Computed values

r2SCAN predicts that BaLaGaO₄ [P2₁2₁2₁] has a nearest-neighbour bond length d(Ga–O) of 1.84 Å, a nearest-neighbour bond length d(La–O) of 2.36 Å and a nearest-neighbour bond length d(Ba–O) of 2.56 Å. r2SCAN gives MgZrIrIn [F-43m] (remark: signs depend on the cell's orientation) a r41 Pockels coefficient of -0.91 pm/V. r2SCAN predicts that SrBiO₂Br [Cmcm] (at 600 K) has a frequency below which phonons contribute 50% of κL of 51 1/cm and a frequency below which phonons contribute 90% of κL of 369 1/cm. HSE06 gives Nb2S9 [P-1] an ε∞ of 5.99, an optical index n of 2.45, an optical anisotropy Δn of 0.613, a sub-bandgap reflectance of 0.176 and an electronic polarizability of 36.7 Å³ per formula unit. r2SCAN gives skutterudite CoAs3 [Im-3] a root-mean-square displacement of Co along one axis at 298 K of 0.055 Å and a root-mean-square displacement of As along one axis at 298 K of 0.064 Å. r2SCAN predicts that LaCuIn [P-62m] has a F_vib(50 K) of 18 meV/atom, a F_vib(100 K) of 11 meV/atom, a F_vib(200 K) of -17 meV/atom, a F_vib(298 K) of -57 meV/atom, a F_vib(600 K) of -225 meV/atom and a F_vib(1000 K) of -507 meV/atom. r2SCAN+rVV10 gives CH2N4 [P1] an average on-site harmonic force constant for carbon of 896 N/m, an average on-site harmonic force constant for hydrogen of 218 N/m and an average on-site harmonic force constant for nitrogen of 660 N/m. r2SCAN+rVV10 predicts that BaTe₂F₁₀ [C2/c] (remark: without LO-TO splitting) has an ω_max(Γ) of 614 1/cm. r2SCAN + spin-orbit coupling predicts that holes in Ge2SeS [R3m] (remark: The undoped crystal's own electrons and holes change the coefficient by 10 μV/K or more up to 10¹⁹ per cm³ at 600 K and up to 10²⁰ at 900 K, and the second set's often at heavier doping and lower temperature too. Those values, of which some even have their sign reversed, hang on the gap, and on giving electrons and holes the same relaxation time. r2SCAN usually makes a gap too narrow. HSE06 gives these bands a gap of 0.64 eV) has a maximum S²σ/τ at room temperature of 6.1 ×10¹⁰ W/(m K² s), a maximum S²σ/τ at 600 K of 14 ×10¹⁰ W/(m K² s) and a maximum S²σ/τ at 900 K of 23 ×10¹⁰ W/(m K² s). HSE06 + spin-orbit coupling gives CB electrons in TlBr (thallium bromide) [Cmcm] an absolute Seebeck coefficient S(T = 900 K) at doping level N = 1e+18 cm⁻³ of -602 μV/K, an absolute Seebeck coefficient S(T = 900 K) at doping level N = 1e+19 cm⁻³ of -405 μV/K, an absolute Seebeck coefficient S(T = 900 K) at doping level N = 1e+20 cm⁻³ of -215 μV/K and an absolute Seebeck coefficient S(T = 900 K) at doping level N = 1e+21 cm⁻³ of -76 μV/K. HSE06 + spin-orbit coupling gives CB electrons in Ba₂ZnTeO₆ [Fm-3m] a maximum S²σ/τ at room temperature of 2.1 ×10¹⁰ W/(m K² s), a maximum S²σ/τ at 600 K of 5.8 ×10¹⁰ W/(m K² s) and a maximum S²σ/τ at 900 K of 10 ×10¹⁰ W/(m K² s). r2SCAN+rVV10 gives Ba₂Ca₂P₂O [I4/mmm] (at 300 K) an intragranular κ_lat along the a axis (grain size 100 nm) of 3.5 W m⁻¹ K⁻¹, a phonon thermal conductivity in the b direction inside one 100 nm grain of 3.5 W m⁻¹ K⁻¹ and a lattice thermal conductivity along the c axis within a single 100 nm grain of 1.5 W m⁻¹ K⁻¹. r2SCAN predicts that K3Na2LiTeO6 [Cc] has a position of the strongest Raman peak of 644 1/cm, a percent of the area under the Raman spectrum due to the strongest band of 53, a scattering efficiency of the most intense Raman band of 92 ×10⁻⁹ per cm per sr, a combined scattering efficiency of all Raman-active modes of 180 ×10⁻⁹ per cm per sr and a mean optical dielectric constant of 2.79. HSE06 + spin-orbit coupling predicts that CB electrons in PtSe₄ [P2₁/c] has a maximum S²σ/τ at room temperature of 6.6 ×10¹⁰ W/(m K² s), a maximum S²σ/τ at 600 K of 20 ×10¹⁰ W/(m K² s) and a maximum S²σ/τ at 900 K of 29 ×10¹⁰ W/(m K² s). r2SCAN+U predicts that AgNiF3 [R-3c] (remark: without LO-TO splitting) has an ω_max(Γ) of 520 1/cm. r2SCAN+U and HSE06 gives MnFe₂F₈ [I-42m] a wavenumber of the highest-lying longitudinal polar phonon of 634 1/cm. r2SCAN + spin-orbit coupling gives electrons in Ag2O3 [Fdd2] (remark: The undoped crystal's own electrons and holes change the coefficient by 10 μV/K or more up to 10¹⁸ per cm³ at 600 K and up to 10¹⁹ at 900 K, and the second set's often at heavier doping and lower temperature too. Those values hang on the gap, and on giving electrons and holes the same relaxation time. r2SCAN usually makes a gap too narrow. HSE06 gives these bands a gap of 1.71 eV) a maximum S²σ/τ at room temperature of 13 ×10¹⁰ W/(m K² s), a maximum S²σ/τ at 600 K of 28 ×10¹⁰ W/(m K² s) and a maximum S²σ/τ at 900 K of 40 ×10¹⁰ W/(m K² s). r2SCAN predicts that LaAgO₃ [Pbcm] has a root-mean-square displacement of Ag along one axis at 298 K of 0.071 Å, a root-mean-square displacement of La along one axis at 298 K of 0.071 Å and a root-mean-square displacement of O along one axis at 298 K of 0.088 Å. r2SCAN predicts that Ti₂Ni₂SnSb [I-42d] (at 300 K) has a frequency below which phonons contribute 50% of κL of 71 1/cm and a frequency below which phonons contribute 90% of κL of 131 1/cm. r2SCAN predicts that Nb₂Ru₃Ge₂ [R3m] (remark: signs depend on the cell's orientation) has a piezoelectric polarisation per unit strain, e15 of -0.14 C m⁻², a piezoelectric polarisation per unit strain, e22 of 0.51 C m⁻², a piezoelectric polarisation per unit strain, e31 of 0.01 C m⁻² and a piezoelectric polarisation per unit strain, e33 of 0.37 C m⁻². HSE06 + spin-orbit coupling gives YPtGe₂ [Immm] a ratio of electrical conductivity to relaxation time at room temperature without doping of 230 ×10¹⁸ per Ω m s, a ratio of electrical conductivity to relaxation time at 600 K without doping of 230 ×10¹⁸ per Ω m s and a ratio of electrical conductivity to relaxation time at 900 K without doping of 230 ×10¹⁸ per Ω m s. r2SCAN+U gives AlMoO₄ [Cmmm] a high-frequency edge of the phonon DOS of 877 1/cm, an average phonon wavenumber of 428 1/cm, a Debye temperature from the mean lattice vibrational frequency of 822 K, a maximum phonon gap of 0 1/cm, a phonon zero-point energy EZP of 79.7 meV/atom and a specific heat at constant volume at 298 K of 0.560 J g⁻¹ K⁻¹. HSE06 + spin-orbit coupling gives p-type carriers in LiSrAs [Pnma] an absolute Seebeck coefficient S(T = 600 K) at doping level N = 1e+18 cm⁻³ of 522 μV/K, an absolute Seebeck coefficient S(T = 600 K) at doping level N = 1e+19 cm⁻³ of 328 μV/K, an absolute Seebeck coefficient S(T = 600 K) at doping level N = 1e+20 cm⁻³ of 162 μV/K and an absolute Seebeck coefficient S(T = 600 K) at doping level N = 1e+21 cm⁻³ of 64 μV/K. r2SCAN+rVV10 gives ScOBr (scandium oxybromide) [Pmmn] (at 600 K) a third-order anharmonic force in classically sampled thermal configurations as a percent of the harmonic force of 21, a four-phonon share of heat-carrying phonon scattering in per cent of 26 and a percentage of lattice thermal conductivity from wave-like tunnelling of 9.